Computed values

* model 2 of the SiO2/Si(111) interface, Si dangling bond (backed by three O) (charge 0; spin moment 1 μB; 1.2 Å into the amorphous SiO2 from the interface; nearest its centre are Si at 0.0 Å, O at 1.6 Å and O at 1.6 Å) in a stack: PBEsol on HSE06 geometries (remark: atoms' shifts narrowly missed their lab check; one small model of the interface) initial-state O 1s binding-energy shift caused by the defect (one atom 3.8 Å from the defect's centre) 0.01 eV, initial-state Si 2p binding-energy shift caused by the defect (mean over 2 atoms 3.9 Å from the defect's centre) 0.01 eV, initial-state O 1s binding-energy shift caused by the defect (one atom 3.9 Å from the defect's centre) 0.01 eV
* c-elemental silicon, Au(Si)–Na(i) center, charge +1, spin 1/2, about Cs symmetry, nucleus: Na with 9 Si at 2.52 to 2.84 Å and 1 Au at 2.68 Å, part of the defect, 4.47 Å from the atom with the most spin: DD-PBE0 on HSE06 geometries (remark: the ground state is unsure; the isotropic part lacks core polarization) isotropic ²³Na hyperfine coupling a 0.75 MHz, axial ²³Na hyperfine coupling b (A∥ = a + 2b) 0.45 MHz
* amorphous In-Zn oxide (In:Zn = 1:1), Zn atom (bonded to 4 O; 2.47 Å from the defect) at interstitial H (charge +1; as a hydroxyl; nearest metals Zn at 2.5 Å, Zn at 2.5 Å, In at 2.6 Å, Zn at 2.9 Å and Zn at 2.9 Å): r2SCAN (remark: not checked against measurements; a learned potential made the glass; without the cell's charged background, about 0.2 eV higher per unit of positive charge; with the core hole its sign may differ) initial-state Zn 1s binding-energy shift (relative to its element's mean in the defect-free film) 0.03 eV, initial-state Zn 1s binding-energy shift (relative to the same atom without the defect) 0.33 eV
* amorphous In-Ga-Zn-O (In:Ga:Zn = 5:1:6), O atom (bonded to 2 In and 1 Ga; 3.07 Å from the defect) at an O vacancy (charge 0; the missing O was bonded to 2 In and 2 Zn; nearest metals In at 1.8 Å, In at 1.9 Å, Zn at 2.0 Å, Zn at 2.6 Å and Ga at 3.7 Å): HSE06 on r2SCAN geometries (remark: such values missed their lab check; a learned potential made the glass) quadrupole coupling C_Q of ¹⁷O 4.82 MHz
* third intermediate in the aqueous cleavage of the Si-N bond of SiF3-NHSi(NH2)3 (a cluster model of silicon nitride) by acid hydrolysis with H3O⁺, 3 further explicit waters, etchant at 1 mol/L, associative path; at this point: adduct: B3LYP-D4/C-PCM Si-N distance (bond to the leaving group) 1.967 Å, Si-O distance (new bond) 1.659 Å, angle between the new bond and the bond to the leaving group 88 degrees
* polar orthorhombic (Pca21) HfO2 with Sc on 9.38% of the cation sites and V on 9.38% of the cation sites, stress-free, one quasi-random Hf26Sc3V3O64 cell, single domain, axis 1 the long one and 3 along the polarization as counted from fluorite: HSE06 (remark: not checked against measurements; functionals disagree widely) piezoelectric constant d33,f of a clamped film (along c) -1.93 pm/V
* clean Co(0001) surface, surface Co atom (bonded to 9 Co, and to C and W of the adsorbate; level with the adsorbate-free surface's top heavy atom) beside the adsorbed product of the step W(CO)5* → W(CO)4* + CO* (earlier: W(CO)6 dissociates at its bond to CO), 1.19 nm⁻² coverage: PBEsol ΔSCF on r2SCAN+rVV10 geometries (remark: its lab check passed, but had no case like this; its calibration, in a metal, may not carry over; the product may have lower forms; about the mean of a spin-split line) core-level Co 2p3/2 binding energy (from the Fermi level, calibrated to one measured line) 778.37 eV
* aqueous-phase reaction of HF2⁻ with Si(SiH3)F2-SiH3 (Si cluster model) that breaks the Si-Si bond, with 2 extra explicit water molecules and 1 M etchant, via an associative route: ωB97M-V/SMD//B3LYP-D4 (remark: this method missed its lab check) Gibbs energy barrier at 25 °C (largest rise from the reactants or any minimum reached first) 58.8 kJ/mol, log10 of the Eyring rate per bond in s⁻¹ (25 °C, 1 mol/L of etchant) 2.5, log10 of the second-order Eyring rate constant per bond in L mol⁻¹ s⁻¹ (25 °C, dilute limit) 3.3
* the gas-phase protolysis Pt(MeCp)(CH3)3 + HI → Pt(CH3)3I + MeCpH, MeCpH: 1-methylcyclopentadiene: ωB97X-D3(BJ) reaction entropy at 298 K and 1 bar 49.1 J/(mol K)
* the Rh2Si-terminated MnP-type RhSi(101) / 4 atomic planes of hcp Ru(0001) / Rh2Si-terminated MnP-type RhSi(101) junction, listed from the bottom up, matched at 3:12:3 surface cells, strained by up to 2.8%, close-packed rows parallel, the two leads twinned: r2SCAN (remark: an idealized interface) interlayer spacing (between the lower RhSi and the Ru) 2.19 Å
* single chlorine atom on a suspended single-layer 1H-WS2 membrane with one sulfur atom missing from its upper side, at the transition state for permeation: rev-vdW-DF2 on r2SCAN+rVV10 geometries (remark: bonds of the sheet break open) net spin moment 1 μB
* the transition state of the gas-phase abstraction Si(CH3)4 + O → Si(CH2)(CH3)3 + OH, triplet path: ωB97X-D3(BJ) C-H distance (breaking bond) 1.29 Å, C-H Mayer bond order (breaking bond) 0.56, O-H distance (forming bond) 1.24 Å, O-H Mayer bond order (forming bond) 0.48
* the aqueous cleavage of the Si-Si bond of Si(SiH3)2F-SiH3 (a cluster model of silicon) by acid hydrolysis with H3O⁺, 3 further explicit waters, etchant at 1 mol/L, associative path: r2SCAN-D4/SMD//B3LYP-D4 (remark: this method missed its lab check; the change with temperature is unreliable; probably too high, as the hydronium must stay beside the bond) log10 of the Eyring rate per bond in s⁻¹ (80 °C, 1 mol/L of etchant) -12.8, log10 of the Eyring rate per bond in s⁻¹ (160 °C, 1 mol/L of etchant) -10.1
* shorted FeCAP made of (001)-oriented Pca21 Hf0.5Zr0.5O2 and (111)-oriented, tantalum-terminated TaN electrodes, 8 cation planes thick, ordered alloy, rock-salt TaN strained to fit the film, abrupt single-domain model, polarization counted from cubic fluorite, with 1/2 O removed and 1/2 N added for each outermost cation at its top interface, polarized toward the top interface, planes counted from the interface that the polarization points away from: r2SCAN+rVV10 (remark: not checked against measurements; an electrode reconstructed) out-of-plane polar cation-anion offset in cation plane 2 0.23 Å, out-of-plane polar cation-anion offset in cation plane 3 0.24 Å, out-of-plane polar cation-anion offset in cation plane 4 0.25 Å, out-of-plane polar cation-anion offset in cation plane 5 0.25 Å, out-of-plane polar cation-anion offset in cation plane 6 0.24 Å, out-of-plane polar cation-anion offset in cation plane 7 0.23 Å
* amorphous In-Ga-Zn-O (In:Ga:Zn = 1:3:2), Ga atom (bonded to 5 O; to 4 O without the defect; 3.49 Å from the defect) at an O vacancy (charge +2; the missing O was bonded to 2 Ga and 1 Zn; nearest metals Ga at 1.9 Å, Zn at 2.6 Å, Ga at 2.6 Å, Ga at 3.3 Å and Zn at 3.4 Å): LAK on r2SCAN geometries (remark: such values missed their lab check; a learned potential made the glass) quadrupole coupling C_Q of ⁷¹Ga -8.8 MHz
* amorphous indium zinc oxide with an atomic In:Zn ratio of 5:1, O atom (neighbours In at 2.14 Å (which has 6 O), In at 2.15 Å (7 O), In at 2.19 Å (6 O), In at 2.26 Å (5 O)), quenched sample no. 6, free of defects, convolved with a 1 eV broadening function, energies calibrated on the observed peak of ZnO: r2SCAN with half a core hole (remark: not checked against measurements; a learned potential made the glass) peak cross-section of the O K-edge absorption (1st of 2 peaks) 1.29 Mb, peak cross-section of the O K-edge absorption (2nd of 2 peaks) 1.16 Mb
* [Si(C9H6NO)(OH)4]⁻ in aqueous solution, trigonal bipyramidal, singlet, ligand bound by 1 phenolic O; ligand, in any protonation state: 8-hydroxyquinolinate: ωB97M-V/SMD//B3LYP-D4 with no outer waters HOMO energy -7.724 eV, LUMO energy (may be a diffuse state) 0.576 eV, continuum solvation energy -272.6 kJ/mol, dipole moment (about the center of mass) 10.34 D
* indium(III) phosphide (InP) (#216), In knock-on, single 10.9 eV recoil event, 4 P nearest neighbours, 144-atom supercell at 0 K, initial velocity ~3° from [-1-1-1] and 68° from the vector to one of those neighbours, aimed to miss the P atom 4.4 Å ahead by 2.2 Å: r2SCAN molecular dynamics (remark: may be off, as a trajectory didn't conserve energy well) kinetic energy of the struck atom (at 75.08 fs) 3.49 eV, kinetic energy of the struck atom (at 110.77 fs) 1.37 eV, kinetic energy of the struck atom (at 168.17 fs) 0.46 eV, kinetic energy of the struck atom (at 251.65 fs) 0.04 eV, kinetic energy of the struck atom (at 371.65 fs) 0.04 eV, kinetic energy of the struck atom (at 559.49 fs) 0.11 eV
* NbB2 (P6/mmm), K on Nb's site: r2SCAN (remark: not checked against measurements; the ideal crystal is unstable in this method) solution energy (against bulk K and bulk Nb) 5.33 eV
* BaTiO3 in the perovskite structure with 1 Bi and 1 Sc substituting for Ba and Ti, respectively, per 8 f.u., one SQS supercell relaxed to zero stress, R3m symmetry, a_pc ≤ b_pc ≤ c_pc, monodomain, fixed-strain response at T = 0 K: LDA (remark: the same calculation in r2SCAN+rVV10 missed its lab check; the cell is polar, so this may be a frozen ferroelectric's response) mean static permittivity 64.7, static permittivity along a 64.7, static permittivity along b 64.7, static permittivity along c 64.7
* bare amorphous Al2O3, etch step NF3(g) → 2 F (each on 1 Al) + NF (on 2 Al and 2 O), with the surface's Al-O formed, and Al-O parted (NF3 breaking its N-F bond), 1.11 nm² cell: HSE06-D3(BJ)//r2SCAN+rVV10 (remark: one patch of a glass that a learned potential made) calculated gap of the thin slab with its surface states (before the step) 5.36 eV, highest occupied level of the slab (before the step, relative to vacuum) -8.05 eV, lowest unoccupied level of the slab (before the step, relative to vacuum) -2.69 eV, calculated gap of the thin slab with its surface states (at the transition state) 2.78 eV, calculated gap of the thin slab with its surface states (with the products adsorbed) 5.57 eV
* WO2F4³⁻ ion in water solution, distorted octahedron, spin multiplicity 2: B3LYP-D4/C-PCM with no outer waters highest harmonic wavenumber 832 cm-1
* wurtzite GaN (P63mc), Mn on Ga's site next to S on N's site, charge +1, spin 2, about Cs symmetry, nucleus: Ga with 4 N at 1.93 to 1.96 Å, 2.95 Å from the atom with the most spin: HSE06 (remark: the isotropic part lacks core polarization) principal ⁶⁹Ga hyperfine value (smallest in size) 12.2 MHz, principal ⁶⁹Ga hyperfine value (middle in size) 12.8 MHz, principal ⁶⁹Ga hyperfine value (largest in size) 15.3 MHz
* BP:Ge (F-43m, [Ge] = 1.3×10²¹ cm⁻³, 3.12% of the P sublattice), neutral dopants in a periodic supercell, undoped r2SCAN lattice parameters, without SOC: HSE06 on r2SCAN geometries (remark: not checked against measurements) band velocity relative to the undoped band's (corrected for the array's band folding, at the Fermi surface) 0.98, spectral weight kept by the unfolded band (at the Fermi surface) 85 %, share of the band on Ge (at the Fermi surface) 7.4 %, share of the band on the replaced atom before doping (at the Fermi surface) 1.8 %
* glassy InGaZnO4, reaction In-O + H2S → In-SH + H-O of one molecule with one In-O bond, attack at the In of one InO5 unit, on a typical 2.12 Å bond whose leaving O is shared by 4 In at 90°, 99° and 117° to it: transition-state theory on r2SCAN+rVV10 (remark: not checked against measurements; a learned potential made the glass; other bonds change too; the search is unsure in glasses with a metal; the attacked bond doesn't fully break; no tunnelling or back reaction) log10 of the rate per bond in s⁻¹ (in equilibrium with the gas at 1 bar, 400 °C) -25.0, log10 of the rate per bond in s⁻¹ (in equilibrium with the gas at 1 bar, 900 °C) -12.4
* monoclinic ZrO2 (P21/c), Al on Zr's site next to N on O's site, in its lowest form at each charge: HSE06 (remark: not checked against measurements) relaxation volume (charge +3, Fermi level at the valence band top) 2.3 Å³, relaxation volume (charge +3, Fermi level at the conduction band bottom) 0.6 Å³
* pristine (10-10) face of AlN, ordered monolayer of the sulfonic acid C6H6O3S (R-SO3H → RSO3* + H*, R = phenyl, H* on a surface anion), packing density 2.59 molecules/nm², 2 per supercell: BEEF-vdW on rev-vdW-DF2 geometries (remark: not checked against measurements) reaction energy per molecule (from the uncoated surface and the gas, negative if favourable) -4.82 eV
* amorphous indium gallium oxide with an atomic In:Ga ratio of 3:1, In atom (bonded to 6 O; 3.94 Å from the defect) at an O vacancy holding one H (charge +1; as H on metal; the missing O was bonded to 2 In and 2 Ga; nearest metals Ga at 1.9 Å, In at 2.3 Å, Ga at 2.4 Å, In at 2.5 Å and Ga at 3.4 Å): r2SCAN (remark: not checked against measurements; a learned potential made the glass; the structure isn't a minimum in HSE06; includes a lasting rearrangement of the glass; without the cell's charged background, about 0.2 eV higher per unit of positive charge; with the core hole its sign may differ) initial-state In 1s binding-energy shift (relative to its element's mean in the defect-free film) 0.17 eV, initial-state In 1s binding-energy shift (relative to the same atom without the defect) 0.11 eV
* monoclinic HfO2 (P21/c), Al on Hf's site next to Al on Hf's site, charge -1, spin 1/2, about C1 symmetry: r2SCAN on HSE06 geometries (remark: this charge is never the stable one) net spin on all the Al atoms -0.01 electrons, net spin on all the Hf atoms -0.01 electrons, net spin on all the O atoms 1.02 electrons
* amorphous indium gallium oxide with an atomic In:Ga ratio of 1:2, 12 O atoms (those within 4 Å of the defect) at an O vacancy (charge +2; the missing O was bonded to 3 Ga; nearest metals Ga at 1.8 Å, Ga at 2.1 Å, Ga at 2.8 Å, In at 3.1 Å and Ga at 3.5 Å): r2SCAN (remark: not checked against measurements; a learned potential made the glass; without the cell's charged background, about 0.2 eV higher per unit of positive charge) mean initial-state O 1s binding-energy shift (relative to the same atoms without the defect) 0.14 eV
* antiparallel bilayer of CdI2-type PbBr2 midway between AbC AcB and AbC BaC stacking, site order: bottom to top, uppercase = anion: optB86b-vdW (remark: not checked against measurements; sensitive to the choice of valence shells) energy relative to AbC AcB stacking 21.10 meV per unit cell, interlayer spacing between the facing atomic planes 3.125 Å
* h-BN (P63/mmc), B on N's site next to interstitial H, at the measured lattice, charge 0, spin 1/2, about Cs symmetry, nucleus: B with 1 H at 1.24 Å and 3 B at 1.59 to 1.69 Å, part of the defect and with the most spin: HSE06 (remark: in a test radical the isotropic part was over 25% off the all-electron value) isotropic ¹¹B hyperfine coupling a 37.1 MHz, axial ¹¹B hyperfine coupling b (A∥ = a + 2b) 32.6 MHz